Y₂Co₂SiGe (Imma); r2SCAN; ρ 6.181 g/cm³; average nearest-neighbour interatomic distance 2.529 Å; lattice constant a 5.579 Å; b 5.584 Å; unit-cell edge length c 13.67 Å; mean Si–neighbor distance (4 nearest neighbors) 2.324 Å
LaEr₂Al (P4/mmm); PBEsol; ρ 7.447 g/cm³; average nearest-neighbour interatomic distance 3.195 Å; lattice constant a 3.524 Å; unit-cell edge length c 8.986 Å; mean bond length between the Al site and its 12 nearest neighbours 3.231 Å
xenotime YPO4 (I41/amd); r2SCAN; ρ 4.253 g/cm³; average nearest-neighbour interatomic distance 1.670 Å; lattice constant a 6.904 Å; unit-cell edge length c 6.026 Å; mean bond length between the Y site and its 8 nearest neighbours 2.346 Å; vs measured: density = 4.307 g/cm³ (xenotime (zircon type), 299 K, X-ray diffraction), a = 6.885, c = 5.982 Å
ZrZn₂Ge (I4/mmm); r2SCAN; ρ 7.089 g/cm³; average nearest-neighbour interatomic distance 2.681 Å; lattice constant a 3.792 Å; unit-cell edge length c 9.600 Å; mean bond length between the Zn site and its 12 nearest neighbours 2.933 Å
V (Im3̄m); r2SCAN; ρ 6.371 g/cm³; average nearest-neighbour interatomic distance 2.584 Å; lattice constant a 2.983 Å; mean V–neighbor distance (8 nearest neighbors) 2.584 Å; vs measured: density = 6110 kg/m³ (cubic, 298 K), a = 3.04 Å (bcc, 298 K)
InGa₃Sb₄Se₄ (Cm); r2SCAN+D3(BJ); ρ 5.142 g/cm³; average nearest-neighbour interatomic distance 2.546 Å; lattice constant a 12.84 Å; b 7.895 Å; unit-cell edge length c 8.402 Å; β angle of the conventional unit cell 121.3 deg
InAl₅Sb₆ (C222); r2SCAN; ρ 4.473 g/cm³; average nearest-neighbour interatomic distance 2.687 Å; lattice constant a 6.238 Å; b 18.70 Å; unit-cell edge length c 6.238 Å; mean bond length between the Sb site and its 4 nearest neighbours 2.701 Å
W₂SiGe₃ (Amm2); r2SCAN; ρ 11.60 g/cm³; average nearest-neighbour interatomic distance 2.642 Å; lattice constant a 4.660 Å; b 4.663 Å; unit-cell edge length c 8.087 Å; mean bond length between the W site and its 10 nearest neighbours 2.687 Å
NaHHfF₆ (P1); PBEsol; ρ 4.248 g/cm³; average nearest-neighbour interatomic distance 1.708 Å; b 5.201 Å; unit-cell edge length c 5.219 Å; mean bond length between the Na site and its 7 nearest neighbours 2.456 Å
CsNaS (R-3m); PBEsol; ρ 3.133 g/cm³; average nearest-neighbour interatomic distance 2.920 Å; lattice constant a 4.925 Å; unit-cell edge length c 28.45 Å; mean bond length between the Na site and its 4 nearest neighbours 2.939 Å
full-Heusler NbFe2Al (Fm-3m), +2% biaxial strain in the (110) plane; HSE06; ρ 7.477 g/cm³; average nearest-neighbour interatomic distance 2.531 Å; smallest first-neighbour distance of niobium 2.532 Å; longest center-to-vertex distance in the Nb coordination polyhedron 2.581 Å; ε_zz (z normal to the (110) plane) -1.035 %
CaGaTaO₅ (C2/c); r2SCAN; ρ 5.939 g/cm³; average nearest-neighbour interatomic distance 1.927 Å; lattice constant a 6.757 Å; b 9.068 Å; unit-cell edge length c 7.418 Å; β angle of the conventional unit cell 114.2 deg
KLiB₂O₄ (I4̄); r2SCAN; ρ 3.022 g/cm³; average nearest-neighbour interatomic distance 1.717 Å; lattice constant a 4.688 Å; unit-cell edge length c 6.585 Å; mean K–neighbor distance (26 nearest neighbors) 2.919 Å; mean Li–neighbor distance (26 nearest neighbors) 2.918 Å
Na₂PtBr₆ (R3̄); r2SCAN+D3(BJ); ρ 4.822 g/cm³; average nearest-neighbour interatomic distance 2.588 Å; lattice constant a 7.019 Å; unit-cell edge length c 17.45 Å; ⟨d_NN⟩ for Br 2.491 Å
TiCu₃ (P4/mmm); PBEsol; ρ 7.716 g/cm³; average nearest-neighbour interatomic distance 2.626 Å; lattice constant a 3.723 Å; unit-cell edge length c 3.703 Å; mean bond length between the Ti site and its 12 nearest neighbours 2.628 Å
BaPb3F8 (Pm-3m); HSE06; ρ 6.951 g/cm³; average nearest-neighbour interatomic distance 2.594 Å; lattice constant a 6.015 Å; mean Pb–neighbor distance (8 nearest neighbors) 2.589 Å
Sr₂CoAuP (P4/mmm); r2SCAN; ρ 5.635 g/cm³; average nearest-neighbour interatomic distance 2.677 Å; lattice constant a 5.799 Å; unit-cell edge length c 4.049 Å; mean bond length between the P site and its 2 nearest neighbours 2.024 Å
Ba₄BiP₃O₁₀ (P1); PBEsol; ρ 5.419 g/cm³; average nearest-neighbour interatomic distance 1.894 Å; b 7.191 Å; unit-cell edge length c 7.294 Å; average first-shell bond length around the P site 1.787 Å
WAu₅ (R32); r2SCAN; ρ 18.88 g/cm³; average nearest-neighbour interatomic distance 2.813 Å; lattice constant a 4.902 Å; unit-cell edge length c 14.82 Å; mean bond length between the Au site and its 12 nearest neighbours 2.897 Å
orthorhombic Ga2Se3 (Imm2); r2SCAN; ρ 4.939 g/cm³; average nearest-neighbour interatomic distance 2.381 Å; lattice constant a 3.856 Å; b 11.65 Å; unit-cell edge length c 5.633 Å; average first-shell bond length around the Se site 2.428 Å
TiWSi (I4mm); PBEsol; ρ 9.830 g/cm³; average nearest-neighbour interatomic distance 2.661 Å; lattice constant a 3.248 Å; unit-cell edge length c 8.321 Å; mean bond length between the Si site and its 10 nearest neighbours 2.698 Å
Ti₃NbRu (R3m); r2SCAN; ρ 6.957 g/cm³; average nearest-neighbour interatomic distance 2.647 Å; lattice constant a 4.479 Å; unit-cell edge length c 13.91 Å; mean Ti–neighbor distance (4 nearest neighbors) 2.715 Å; mean Nb–neighbor distance (4 nearest neighbors) 2.633 Å
InAlSb₂ (I4̄2d); r2SCAN; ρ 4.971 g/cm³; average nearest-neighbour interatomic distance 2.718 Å; lattice constant a 6.367 Å; unit-cell edge length c 12.70 Å; closest interatomic contact involving indium 2.834 Å
YFI₂ (P6₃/mmc); HSE06+D3; ρ 5.238 g/cm³; average nearest-neighbour interatomic distance 2.769 Å; lattice constant a 4.074 Å; unit-cell edge length c 15.95 Å; mean bond length between the I site and its 6 nearest neighbours 3.185 Å
Ti2HfZn3 (P4/mmm); r2SCAN; ρ 8.128 g/cm³; average nearest-neighbour interatomic distance 2.726 Å; lattice constant a 3.177 Å; unit-cell edge length c 9.521 Å; mean bond length between the Hf site and its 12 nearest neighbours 2.953 Å
MoRh₆Al (P4/mmm); r2SCAN; ρ 11.11 g/cm³; average nearest-neighbour interatomic distance 2.682 Å; lattice constant a 5.389 Å; unit-cell edge length c 3.810 Å; mean bond length between the Al site and its 12 nearest neighbours 2.702 Å
BiFeB2O6 (R-3); HSE06 (remark: not the ground state); ρ 5.870 g/cm³; average nearest-neighbour interatomic distance 1.540 Å; lattice constant a 4.858 Å; unit-cell edge length c 15.88 Å; mean bond length between the Bi site and its 6 nearest neighbours 2.389 Å
K₂NaLiZn₂Se₄ (C222); r2SCAN; ρ 3.755 g/cm³; average nearest-neighbour interatomic distance 2.725 Å; lattice constant a 5.948 Å; b 13.87 Å; unit-cell edge length c 5.947 Å; mean bond length between the Se site and its 4 nearest neighbours 2.571 Å
TaNiCo (P6₃/mmc); PBEsol; ρ 13.15 g/cm³; average nearest-neighbour interatomic distance 2.439 Å; lattice constant a 4.199 Å; unit-cell edge length c 4.937 Å; mean bond length between the Ni site and its 14 nearest neighbours 2.684 Å
MnSb₂ (I4/mcm); r2SCAN; ρ 7.505 g/cm³; average nearest-neighbour interatomic distance 2.928 Å; lattice constant a 6.731 Å; unit-cell edge length c 5.830 Å; mean bond length between the Sb site and its 15 nearest neighbours 3.352 Å
CsRb₃Sb₂F₁₀ (Amm2); r2SCAN; ρ 4.350 g/cm³; average nearest-neighbour interatomic distance 2.259 Å; lattice constant a 6.901 Å; b 6.486 Å; unit-cell edge length c 14.03 Å; mean Rb–neighbor distance (5 nearest neighbors) 2.914 Å
LiK₂Rb₂F₅ (C2/m); r2SCAN; ρ 3.201 g/cm³; average nearest-neighbour interatomic distance 2.383 Å; lattice constant a 12.12 Å; b 3.800 Å; unit-cell edge length c 9.168 Å; β angle of the conventional unit cell 120.4 deg